DFT results

crystal; symmetry; case; theory; remark; result
the gas-phase dissociative ionization e⁻ + ZnMe2(NHMe2) → ZnMe(NHMe2) + CH3⁺ + 2 e⁻; -; -; r2SCAN-D4//ωB97X-D3(BJ); not checked against measurements; thermochemical threshold energy at 0 K 13.09 eV
layered hexagonal (held flat) AlN with Ca on 25% of the cation sites and Si on 25% of the cation sites; -; stress-free, one quasi-random Al24Ca12Si12N48 cell; r2SCAN+rVV10; not checked against measurements; energy relative to the wurtzite phase 318.6 meV per formula unit
[Ti(NH2O)(OH)3(H2O)] (solvent: water); -; "roughly octahedral, singlet, ligand bound by 1 O on N and 1 amine N; ligand, in any protonation state: hydroxylamine"; ωB97M-V/SMD//B3LYP-D4 with no outer waters; -; "intrinsic atomic orbital charge on Ti 1.45 e; intrinsic atomic orbital charge on the NH2O ligand -0.27 e; mean intrinsic atomic orbital charge per hydroxide ligand -0.42 e; intrinsic atomic orbital charge on the water ligand 0.08 e; intrinsic atomic orbital charge on the most positive H 0.420 e"
Ca/Ti co-substituted wurtzite GaN with cation-site fractions of 16.7% Ca and 16.7% Ti; -; 0 GPa, Ga32Ca8Ti8N48 quasirandom supercell, single configuration; r2SCAN+rVV10; -; "effective coordination number of N 3.5; mean bond length of N 1.962 Å"
bulk LaF3; P-3c1; etch reaction LaF3(s) + 3 HI(g) → LaI3(g) + 3 HF(g); ωB97M-V//r2SCAN+rVV10; only r2SCAN+rVV10 has a lab check's verdict; overall reaction energy per atom removed 4.99 eV
the reaction CH3CH(CH2)NC(CH3)NCH(CH3)CH3* → CH3CH(CH3)NC(CH3)NC(CH2)CH3* + H* on Co/Si-terminated CoSi(100); -; -; r2SCAN+rVV10//rev-vdW-DF2; "not checked against measurements; the slab's lower magnetic state isn't used"; reaction energy (each species adsorbed separately) -0.10 eV
Ni5Ga3Sn2; Cmcm; r2SCAN structure, axes a < c < b; DFT-HSE06; -; ballistic conductance per area (across the (111) plane) 0.706 ×10¹⁵ S/m²
Ir(111) surface with a 1/4 ML (2×2) oxygen overlayer in fcc hollow sites; -; "C atom (in C2H5O; bonded to 2 H, O and C) of reacted Si(OEt)4 (split into C6H15O3Si (on Ir and O) and C2H5O (on Ir)), adsorbate coverage of 0.98 per nm²"; RPBE ΔSCF on r2SCAN+rVV10 geometries; "not checked against measurements; other products may be lower"; core-level C 1s binding-energy shift (relative to C bonded to 2 H, O and C in gaseous Si(OEt)4, after adding the adsorbate-free surface's work function) -1.66 eV
the gas-phase dissociative ionization e⁻ + CO(OH)2 → HOCO2 + H⁺ + 2 e⁻; -; parent molecule: carbonic acid; PBE0-D3(BJ)//ωB97X-D3(BJ); -; thermochemical threshold energy at 0 K 18.08 eV
an isolated pair of neutral Fe and Ba atoms; -; lowest electronic state found, spin-unrestricted; scalar-relativistic r2SCAN; -; "expectation value of S² (0.7 Å apart) 0.00; expectation value of S² (0.8 Å apart) 0.00; expectation value of S² (0.9 Å apart) 0.00; expectation value of S² (1 Å apart) 0.00; expectation value of S² (1.1 Å apart) 0.00; expectation value of S² (1.2 Å apart) 0.00"
electron-attachment-induced fragmentation of vapor-phase SnH3(SiH3) into SnH2(SiH3)⁻ and neutral H; -; -; B2GP-PLYP-D3(BJ)//ωB97X-D3(BJ); not checked against measurements; thermochemical threshold energy at 0 K 0.96 eV
a-InGaZnO4 at a low density of 5.24 g/cm³; -; O atom (bonded to 2 In and 1 Ga at 1.85 to 2.13 Å) (the higher in coupling of 2 such), quenched sample no. 8, free of defects; LAK on r2SCAN geometries; "such values missed their lab check; a learned potential made the glass"; quadrupole coupling C_Q of ¹⁷O 4.41 MHz
dried a-SiO2 with strained, exposed Si sites and 1.4 free OH/nm²; -; reaction SiH3Cl → SiH3* + Cl* (opening one of the surface's Si-O bonds), surface cell area 1.45 nm², p = 10 Pa; transition-state theory on rev-vdW-DF2//r2SCAN+rVV10; "this method missed its lab check on sticking probabilities; an unconfirmed saddle; one patch of a glass that a learned potential made; the product can fall back, so it assumes a further step that takes 1 s; the slab has a lower form; with estimated vibrations"; "log10 of the net rate per site in s⁻¹, ignoring competing reactions (150 °C) 0.6; log10 of the net rate per site in s⁻¹, ignoring competing reactions (250 °C) -1.6; log10 of the net rate per site in s⁻¹, ignoring competing reactions (350 °C) -3.4; log10 of the net rate per site in s⁻¹, ignoring competing reactions (450 °C) -4.7"
bare β-Si3N4 (0001) surface; -; "N atom (in C9H24HfN3; bonded to 2 C and Hf) of the adsorbed product of the step Hf(NEtMe)4 → Hf(NEtMe)3* + NEtMe*, adsorbate coverage of 0.67 per nm²"; PBEsol ΔSCF on r2SCAN+rVV10 geometries; "its lab check passed, but had no case like this; the surface is metastable, as it has a lower form; the product may have lower forms"; "core-level N 1s binding energy (from the vacuum level of the adsorbate-free surface, calibrated to one measured line) 404.66 eV; core-level N 1s binding-energy shift (relative to the substrate's own line) 1.84 eV"
zinc-blende indium phosphide; -; P self-interstitial (P_i), charge +2, spin 1/2, about C3v symmetry, nucleus: In with 4 P at 2.55 to 2.57 Å, 5.76 Å from the atom with the most spin; r2SCAN on HSE06 geometries; this charge is never the stable one; net spin on the atom (in its Voronoi cell) 0.011 electrons
zinc-blende ZnSe; -; Ru at the Zn position (RuZn), chemical potentials referenced to the elemental phases; DFT-HSE06; "a hybrid suits this metal reservoir poorly; not checked against measurements"; "formation energy with Fermi level in mid gap 2.97 eV; most stable charge with Fermi level in mid gap 0.00 e; formation energy with Fermi level at valence band top (charge +2) 1.69 eV; formation energy with Fermi level at valence band top (charge +1) 2.01 eV; formation energy with Fermi level at valence band top (charge 0) 2.97 eV; formation energy with Fermi level at valence band top (charge -1) 4.63 eV"